First-principles data

Task: estimate the r2SCAN+rVV10 result for one Rh atom on a suspended 1H-MoS2 monolayer having a single upper-face S vacancy, with 6% biaxial tensile strain (at the transition state for passing through).
Answer: height above the mid-plane of the sheet -0.62 Å, Bader effective charge of Rh, positive for electron loss -0.01 e, atomic moment of rhodium by Hirshfeld analysis 0.01 μ_B, total magnetisation 1 μ_B, r_min(Rh–S) 2.22 Å and r_min(Rh–Mo) 2.46 Å

Q: What does r2SCAN meta-GGA give for an In atom (with a share of the trapped electrons; neighbours O at 2.13, 2.16, 2.16 and 2.37 Å; nearest metal Zn at 2.58 Å; 4.56 Å from the defect) at interstitial H (charge -1; as a hydroxyl; nearest metals Ga at 2.5 Å, Ga at 2.5 Å, Zn at 2.6 Å, Zn at 3.0 Å and In at 3.3 Å) in non-crystalline InGaZnO4 (remark: a learned potential made the glass; it may ionize in a larger cell; metals trap two of the electrons, and in HSE06 such forms are almost never as stable as charge +1; includes a lasting rearrangement of the glass)?
A: The Δn_s in the atomic sphere relative to the same atom without the defect is 0.10.

Task: estimate the CCSD(T)//ωB97X-D3(BJ) result for the gas-phase dissociative electron attachment e⁻ + InMeI2 → InMeI + I⁻ (remark: not checked against measurements).
Answer: 0 K thermochemical threshold energy -0.14 eV

Task: estimate the r2SCAN with HSE06 band edges + a polaron self-interaction correction result for C on the N site in monoclinic ordered Ga0.125Al0.875N in Cm (an ordered alloy, on the 2a site with 3 Al + 1 Ga neighbours at a mean 1.91 Å) (remark: may be too deep; the host's gap may be too narrow; this method missed its lab check).
Answer: acceptor ionization energy (-/0) 1.79 eV and acceptor level (-/0) below E_c 3.44 eV

Q: What does harmonic transition-state theory on rev-vdW-DF2 give for CCHCHCHO* → CCHCHCO* + H* on W(110) (remark: this method missed its lab check on barriers)?
A: The 200 °C forward rate constant, log10(k/s⁻¹) is 10.5, the 300 °C forward rate constant, log10(k/s⁻¹) is 11.0, the 400 °C forward rate constant, log10(k/s⁻¹) is 11.3 and the log10 of the site-normalized backward rate constant in s⁻¹ at unit coverages, 300 °C is 4.3.

Q: What does RPBE-D3//r2SCAN+rVV10 give for Sn(NMe2)4 adsorbed on a free sheet of graphene (coverage 0.77 per nm², intact) (remark: not checked against measurements)?
A: The adsorption energy E_ads (negative = exothermic) is -0.67 eV.

Q: What does B2GP-PLYP-D3(BJ)//ωB97X-D3(BJ) give for the gas-phase dissociative electron attachment e⁻ + SiMe2(OH) → SiMe2⁻ + OH (remark: not checked against measurements)?
A: The 0 K thermochemical threshold energy is 3.94 eV.

Task: estimate the ωB97M(2)//PBE0-D3(BJ) result for the gas-phase reaction LaI3 + H2O → LaI2(OH) + HI (remark: not checked against measurements; the saddle lies below the separated products; the reactants first form a complex; the barrier from the reactants' complex may be much higher).
Answer: one-step activation enthalpy at 298 K relative to the separated reactants -8.9 kJ mol⁻¹

Q: What does HSE06 hybrid DFT give for B on Ga's site next to interstitial N in wurtzite GaN in P63mc (charge 0, spin 1/2, about Cs symmetry, nucleus: N with 1 N at 1.35 Å, 1 B at 1.50 Å and 1 Ga at 2.17 Å, part of the defect and with the most spin)?
A: The smallest-magnitude principal value of the ¹⁴N hyperfine tensor is -5.50 MHz, the nitrogen-14 hyperfine interaction tensor eigenvalue with the middle absolute value is -6.89 MHz, the largest-magnitude principal component of the nitrogen-14 hyperfine interaction is 93.0 MHz and the core-polarization correction to the ¹⁴N Fermi-contact hyperfine coupling is -32.9 MHz.

Q: What does r2SCAN with a full core hole give for an O atom (neighbours Ga at 1.82 Å (which has 4 O), Zn at 2.04 Å (5 O), In at 2.20 Å (6 O)) in amorphous In-Ga-Zn oxide (In:Ga:Zn = 2:2:1) (defect-free, quenched sample 1, 1 eV broadening, energy scale calibrated to ZnO's measured peak) (remark: such values missed their lab check; a learned potential made the glass)?
A: The X-ray absorption onset E_onset at the O K edge (0.25 Mb criterion) is 532.13 eV, the O K-edge absorption centroid position in the 528–548 eV window is 538.22 eV, the energy of the 1st of 2 peaks in the oxygen K-edge X-ray absorption spectrum is 533.9 eV and the E_peak (O K-edge XAS, 2nd of 2 peaks) is 535.9 eV.

Task: estimate the HSE06 (partly with r2SCAN force constants) + T-matrix and Boltzmann transport result for interstitial H in ZB indium(III) arsenide (charge +1, no free-carrier scattering) (remark: the same calculation in r2SCAN missed its lab check on dopants that give free carriers; the defect's scattering is probably a little low; rough, as an atom is too loosely held to be harmonic).
Answer: defect concentration n_d that lowers κ_L by 10% at 300 K 4.8e+18 per cm³ and defect concentration n_d that lowers κ_L by 50% at 300 K 9.8e+19 per cm³

Q: What does ωB97M-V/SMD//B3LYP-D4 give for the aqueous cleavage of the Si-O bond of SiF3-OSi(CH3)3 (a cluster model of a silylated oxide or low-k film) by HF (3 further explicit waters, etchant at 1 mol/L, associative path) (remark: this method missed its lab check; the change with temperature is unreliable)?
A: The Gibbs energy of activation at 80 °C taken as the largest increase from the reactants or any preceding minimum is 54.5 kJ mol⁻¹ and the log10 of the per-bond transition state theory rate in s⁻¹ at 80 °C in 1 M etchant is 4.8.

Task: estimate the HSE06 hybrid DFT result for interstitial H atom in the vicinity of the a-Al2O3/a-SiO2 interface (2.1 Å into the amorphous Al2O3 from interface 1, bonded to 1 O at charge +1, bonded to 2 Al at charge -1) (remark: one site in one model; its depth differs with its charge; this method missed its lab check).
Answer: effective electron correlation energy, U_eff, of the defect in charge state 0 -3.03 eV

Task: estimate the r2SCAN+rVV10 result for a single NH3 molecule on a pristine freestanding hexagonal SiO2 bilayer (at the transition state for passing through).
Answer: highest harmonic vibrational frequency of the guest (sheet fixed) 3649 cm-1, 2nd largest harmonic wavenumber from the guest-only partial Hessian (sheet frozen) 3625 cm-1, wavenumber of the guest's 3rd highest vibration in the harmonic approximation (sheet immobilized) 3529 cm-1, 4th highest harmonic vibrational frequency of the guest with the sheet fixed 1701 cm-1, 5th highest harmonic vibrational frequency of the guest with the sheet fixed 1666 cm-1 and 6th highest harmonic vibrational frequency of the guest with the sheet fixed 1160 cm-1

Q: What does LAK on r2SCAN geometries give for an In atom (bonded to 6 O at 2.11 to 2.37 Å) (the lower in coupling of 2 such) in non-crystalline In2O3 (defect-free, quenched sample 3) (remark: such values missed their lab check, which had only other elements; a learned potential made the glass)?
A: The nuclear quadrupole interaction constant C_Q(¹¹⁵In) is -208 MHz.

Q: What does PBE0-D3(BJ)//ωB97X-D3(BJ) give for the gas-phase dissociative electron attachment e⁻ + nPrSH → CH2CH2SH + CH3⁻ (parent molecule: 1-propanethiol) (remark: not checked against measurements)?
A: The 0 K thermochemical threshold energy is 3.72 eV.

Task: estimate the DFT-LDA result for polar orthorhombic (Pca21) Hf0.5Zr0.5O2 with Zn on 6.25% of the cation sites and compensating vacancies on 3.12% of the O sites (stress-free, one quasi-random Hf15Zr15Zn2O62 cell) (remark: not checked against measurements).
Answer: bulk modulus K (VRH) 216 GPa and shear modulus (Voigt–Reuss–Hill average) 95 GPa

Task: estimate the DD-RSH-CAM result for interstitial Zn in rutile titania (remark: a lower state may be missing; this method missed its lab check).
Answer: double donor level (+/2+) above E_v 3.49 eV and double donor level (+/2+) below E_c 0.59 eV

Q: What does r2SCAN with HSE06 band edges give for interstitial Mg in rhombohedral aluminium fluoride (in the growth that favours it most, with chemical potentials relative to the elements of -1.19 eV for Mg) (remark: a lower state may be missing; the guest may have taken a host atom's site; not checked against measurements)?
A: The formation energy at the VBM for charge state 0 is 5.49 eV.

Task: estimate the harmonic transition-state theory on rev-vdW-DF2 result for surface decomposition of SiBr4* to SiBr3* + Br* on the Si termination of NbSi2(10-12) (remark: this method missed its lab check on barriers).
Answer: 200 °C forward rate constant, log10(k/s⁻¹) 9.9, 300 °C forward rate constant, log10(k/s⁻¹) 10.3, 400 °C forward rate constant, log10(k/s⁻¹) 10.7, log10 of the site-normalized backward rate constant in s⁻¹ at unit coverages, 300 °C -3.5 and log10 of the reaction probability per incident gas molecule at 300 °C -2.2

Task: estimate the HSE06 + Boltzmann transport with a constant mean free path result for orthorhombic intermetallic BaPb in Cmcm (r2SCAN structure, axes c < a < b) (remark: the same calculation in r2SCAN missed its lab check; a component's sign depends on the scattering that is assumed; so anisotropic that a polycrystal's value can lie far from the mean).
Answer: normal Hall coefficient at 295 K (low field along a, negative for n-type conduction) -45.1 ×10⁻¹⁰ m³/C, low-field Hall coefficient R_0 for H ∥ b at T = 295 K 11.2 ×10⁻¹⁰ m³/C, low-field ordinary Hall coefficient R_H at 295 K for B ∥ c -40.2 ×10⁻¹⁰ m³/C and 295 K ordinary Hall coeff. (low field, avg. over directions, − for electrons, + for holes) -24.7 ×10⁻¹⁰ m³/C

Q: What does B2GP-PLYP-D3(BJ)//ωB97X-D3(BJ) give for the gas-phase ion-pair formation e⁻ + Ga(iPr)2 → Ga(iPr)⁺ + iPr⁻ + e⁻ (remark: not checked against measurements)?
A: The 0 K thermochemical threshold energy is 8.44 eV.

Q: What does r2SCAN+rVV10 give for a free-standing α-Al2O3(01-12) slab (corundum, R-3c) with 8 cation layers (indexed on a 4.8 × 4.8 × 13.0 Å cell, with 1 × (O replaced by NH) on each face per 24 Å² cell) (remark: the same calculation in HSE06 missed its lab check; sensitive to the arrangement of H; the k-mesh can miss a band edge)?
A: The mean bulk-based ionization potential (IP) of the top and bottom surfaces is 6.95 eV.

Q: What does transition-state theory on CCSD(T)//PBE0-D3(BJ) give for the gas-phase reaction Ca(OiPr)2 → Ca(OH)(OiPr) + propene (remark: not checked against measurements)?
A: The log10 of the high-pressure-limit rate constant in s⁻¹ at 200 °C is -16.6, the log10 of the high-pressure-limit rate constant in s⁻¹ at 300 °C is -11.4 and the log10 of the high-pressure-limit rate constant in s⁻¹ at 400 °C is -7.7.

Task: estimate the r2SCAN meta-GGA result for B substituting for W in an off-center position in tetragonal tungsten disilicide in I4/mmm.
Answer: defect relaxation volume (225-site supercell) 2.6 Å3, minimum interatomic distance between the defect atom and Si 1.95 Å, off-center displacement of the B defect atom 1.30 Å and Bader charge on the B point-defect atom -1.82 e

Task: estimate the TASK result for an O vacancy near the interface of amorphous Al2O3 on amorphous InGa3Zn2O8 (2.0 Å into the amorphous Al2O3 from interface 1) (remark: one site in one model; shallow levels aren't counted; includes a wider rearrangement of the stack; a lower structure may be missing).
Answer: thermodynamically stable charge state with E_F at the valence band maximum of amorphous InGa3Zn2O8 2 e and defect charge state with the Fermi level at the conduction band edge of amorphous InGa3Zn2O8 0.00 e

Q: What does rev-vdW-DF2 on r2SCAN+rVV10 geometries give for one Mg atom on free-standing monolayer 1H-MoSe2 with two neighbouring empty Se columns (remark: the same calculation in r2SCAN+rVV10 missed its lab check)?
A: The binding strength at the deepest site, measured from the isolated atom (positive if bound) is 2.06 eV, the ΔE_TS for atom permeation, referenced to the gas-phase atom is -1.13 eV, the energy at the most stable site relative to an adatom on the pristine sheet is -1.72 eV and the energy difference between the penetration transition state and an adatom on the pristine sheet, positive if the transition state is higher is -0.78 eV.

Q: What does r2SCAN meta-GGA give for a Ga atom (bonded to 5 O; 3.54 Å from the defect) at interstitial H (charge -1; as H on metal; nearest metals Ga at 1.6 Å, In at 2.2 Å, Zn at 2.5 Å, In at 3.4 Å and Ga at 3.5 Å) in amorphous oxide with a metal composition of In:Ga:Zn = 1:1:4 (remark: not checked against measurements; a learned potential made the glass; usually not the lowest form at this charge; includes a lasting rearrangement of the glass; without the cell's charged background, about 0.2 eV higher per unit of positive charge; with the core hole its sign may differ)?
A: The initial-state Ga 1s core-level shift (CLS) from the mean Ga binding energy in the defect-free film is -0.02 eV and the ΔE_B(Ga 1s, initial state) with respect to the same site in the defect-free cell is 0.01 eV.

Task: estimate the ωB97M-V//ωB97X-D3(BJ) result for the gas-phase electron-impact dissociative ionization GaH(OH) + e⁻ → H⁺ + Ga(OH) + 2e⁻ (remark: not checked against measurements).
Answer: 0 K thermochemical threshold energy 14.44 eV

Q: What does HSE06 hybrid DFT give for interstitial Fe in beta-silicon nitride in P63/m (in the lowest form on its migration path) (remark: not checked against measurements)?
A: The V_rel (q = +1, E_F = VBM) is 1.8 Å3 and the defect relaxation volume in charge state +1 at E_F = E_CBM is 4.0 Å3.

Task: estimate the RPBE on rescaled rev-vdW-DF2 geometries result for stepped Mo(321) with one Mo atom at a depth of 4.0 Å replaced by Cl (remark: the same calculation in rev-vdW-DF2 missed its lab check on pure metals).
Answer: substitution energy of Cl for Mo (Cl referenced to gas-phase HCl minus ½ H2, Mo to solid Mo) 4.36 eV

Q: What does HSE06 hybrid DFT give for a Si atom (bonded to 3 O at 1.61 to 1.65 Å and 1 C at 1.91 Å; 0.7 Å into the amorphous SiO2 from the interface) in a stack of nitrided 4H-SiC(11-20)/SiO2 stack (remark: one small model of the interface)?
A: The ground-state IAO charge of Si is 1.65 e.